Computed values

## anatase TiO2 with 4 Al for Ti and 2 O vacancies in 12 formula units, lowest arrangement found, stress-free
DFT (PBEsol) results
remark: the same calculation in r2SCAN+rVV10 missed its lab check; these methods wrongly put other TiO2 phases below rutile
energy relative to the rutile phase: -131.3 meV per formula unit

## anatase TiO2 with 2 B for Ti and 1 O vacancy in 16 formula units, lowest arrangement found, stress-free
DFT (PBEsol) results
remark: the same calculation in r2SCAN+rVV10 missed its lab check; these methods wrongly put other TiO2 phases below rutile
energy relative to the rutile phase: -20.4 meV per formula unit

## anatase TiO2 with 1 Hf for Ti in 16 formula units, stress-free
HSE06 on r2SCAN+rVV10 geometries results
remark: the same calculation in r2SCAN+rVV10 missed its lab check; these methods wrongly put other TiO2 phases below rutile
energy relative to the rutile phase: -93.7 meV per formula unit

## anatase-type TiO2 with 2 substitutional W and 1 vacancy, all on the Ti sublattice, per 8-formula-unit cell, lowest-energy config. found, stress σ = 0
HSE06 on r2SCAN+rVV10 geometries results
remark: the same calculation in r2SCAN+rVV10 missed its lab check; these methods wrongly put other TiO2 phases below rutile
energy relative to the rutile phase: -20.8 meV per formula unit

## α-PbO2-type TiO2 with 2 Gd substituted for Ti and 1 O vacancy per 12 formula units, lowest-energy config. found, stress σ = 0
HSE06 on r2SCAN+rVV10 geometries results
remark: the same calculation in r2SCAN+rVV10 missed its lab check; the rutile cell is partly reconstructed; the rutile cell can't hold a distortion that may lower it; the α-PbO2-type cell is partly reconstructed; these methods wrongly put other TiO2 phases below rutile; the α-PbO2-type cell's phonons weren't tested
energy relative to the rutile phase: -76.4 meV per formula unit

## α-PbO2-type TiO2 supercell of 8 formula units with 1 Ti replaced by Be and another 1 by W, lowest-energy config. found, stress σ = 0
DFT (LDA) results
remark: the same calculation in r2SCAN+rVV10 missed its lab check; the rutile cell is partly reconstructed; the α-PbO2-type cell is partly reconstructed; these methods wrongly put other TiO2 phases below rutile; the α-PbO2-type cell's phonons weren't tested
energy relative to the rutile phase: -33.6 meV per formula unit

## anatase cell of 8 TiO2 units in which zinc replaces 1 of the titanium atoms and 1 oxygen atom is missing, lowest-energy config. found, stress σ = 0
r2SCAN+rVV10 results
remark: this method missed its lab check; these methods wrongly put other TiO2 phases below rutile
energy relative to the rutile phase: 23.1 meV per formula unit

## brookite TiO2 with 1 Al for Ti and 1 F for O in 8 formula units, lowest arrangement found, stress-free
r2SCAN+rVV10 results
remark: this method missed its lab check; these methods wrongly put other TiO2 phases below rutile; the brookite cell's phonons weren't tested
energy relative to the rutile phase: -8.9 meV per formula unit

## α-PbO2-type TiO2 with 1 Sc for Ti and 1 F for O in 16 formula units, lowest arrangement found, stress-free
DFT (PBEsol) results
remark: the same calculation in r2SCAN+rVV10 missed its lab check; these methods wrongly put other TiO2 phases below rutile; the α-PbO2-type cell's phonons weren't tested
energy relative to the rutile phase: -17.2 meV per formula unit

## α-PbO2-type TiO2 with 2 Y for Ti and 1 O vacancy in 8 formula units, lowest arrangement found, stress-free
r2SCAN+rVV10 results
remark: this method missed its lab check; the α-PbO2-type cell is probably only metastable; the α-PbO2-type cell is partly reconstructed; these methods wrongly put other TiO2 phases below rutile; the α-PbO2-type cell's phonons weren't tested
energy relative to the rutile phase: -116.4 meV per formula unit

## baddeleyite-type TiO2 with 2 Hf for Ti in 8 formula units, single SQS, relaxed to zero stress
HSE06 on r2SCAN+rVV10 geometries results
remark: not checked against measurements; these methods wrongly put other TiO2 phases below rutile; the baddeleyite-type cell's phonons weren't tested
energy relative to the rutile phase: 85.5 meV per formula unit

## anatase-type TiO2 with Ti-site co-doping by 1 In and 1 Ta per 8 formula units, lowest-energy config. found, stress σ = 0
DFT (PBEsol) results
remark: the same calculation in r2SCAN+rVV10 missed its lab check; these methods wrongly put other TiO2 phases below rutile
energy relative to the rutile phase: -37.1 meV per formula unit

## anatase-type TiO2 with Ti-site co-doping by 1 Mg and 2 Sb per 8 formula units, lowest-energy config. found, stress σ = 0
DFT (LDA) results
remark: the same calculation in r2SCAN+rVV10 missed its lab check; these methods wrongly put other TiO2 phases below rutile
energy relative to the rutile phase: 75.5 meV per formula unit

## α-PbO2-type TiO2 with 1 Er for Ti and 1 Ta for Ti in 8 formula units, lowest arrangement found, stress-free
DFT (PBEsol) results
remark: the same calculation in r2SCAN+rVV10 missed its lab check; the α-PbO2-type cell is partly reconstructed; these methods wrongly put other TiO2 phases below rutile; the α-PbO2-type cell's phonons weren't tested
energy relative to the rutile phase: -73.1 meV per formula unit

## brookite TiO2 with 1 Ca for Ti and 1 O vacancy in 16 formula units, lowest arrangement found, stress-free
DFT (PBEsol) results
remark: the same calculation in r2SCAN+rVV10 missed its lab check; the rutile cell can't hold a distortion that may lower it; these methods wrongly put other TiO2 phases below rutile; the brookite cell's phonons weren't tested
energy relative to the rutile phase: -63.7 meV per formula unit

## α-PbO2-type TiO2 supercell of 8 formula units with 4 Ti replaced by Sc and another 4 by Ta, lowest-energy config. found, stress σ = 0
r2SCAN+rVV10 results
remark: this method missed its lab check; these methods wrongly put other TiO2 phases below rutile; the α-PbO2-type cell's phonons weren't tested
energy relative to the rutile phase: -59.9 meV per formula unit